Calculated properties

## tetragonal Al2ZnMg2 (P4/mbm)
DFT (r2SCAN) results
average QTAIM atomic volume of Mg: 7.5 Å³
average QTAIM atomic volume of Zn: 28.4 Å³
average QTAIM atomic volume of Al: 26.1 Å³